We ran r2SCAN meta-GGA on Hf4Ir2Pd2Sn2SbAs [C2, #5] and found that its magnetic moment is 0.0 μB/atom.
When AlNbN2 [P6_3/mmc, #194] is calculated with r2SCANh, the magnetic moment is 0.0 μB/atom.
We ran r2SCAN+rVV10 on BaMg3CdTe5 [P213] and found that its magnetic moment is 0.0 μB/atom.
When Mo7Sb8S14 [P3, #143] is calculated with r2SCAN+rVV10, the magnetic moment is 0.0 μB/atom.
We ran r2SCAN meta-GGA on Pt4InGe3 [Cmc2_1, #36] and found that its magnetic moment is 0.0 μB/atom.
We ran rev-vdW-DF2 on (AsF5)15(COF4) [Cm, #8] and found that its magnetic moment is 0.0 μB/atom.
When KV3Te3 [P-1, #2] is calculated with r2SCAN+rVV10, the magnetic moment is 0.0 μB/atom.
When TiAu2Al5 [Pmma, #51] is calculated with r2SCAN meta-GGA, the magnetic moment is 0.0 μB/atom.
We ran r2SCAN+rVV10 on Ta7O17 [Pmmm, #47] and found that its magnetic moment is 0.0 μB/atom.
We ran r2SCAN+D4 on SiTeSe [P2_1/c, #14] and found that its magnetic moment is 0.0 μB/atom.
When Mg3HgTe4 [P-43m, #215] is calculated with HSEsol, the magnetic moment is 0.0 μB/atom.
When thorium monosilicide [Pnma, #62] is calculated with r2SCAN meta-GGA, the magnetic moment is 0.0 μB/atom.
We ran r2SCAN meta-GGA on HfNi4As2 [P4_2/mnm, #136] and found that its magnetic moment is 0.0 μB/atom.
We ran r2SCAN+rVV10 on Mg3SnO2(PO4)2 [P2_1/c, #14] and found that its magnetic moment is 0.0 μB/atom.
We ran r2SCAN meta-GGA on Lu6Zr26C31 [Pm-3m, #221] and found that its magnetic moment is 0.0 μB/atom.
When CuGe8Se8 [R3m, #160] is calculated with r2SCAN+rVV10, the magnetic moment is 0.0 μB/atom.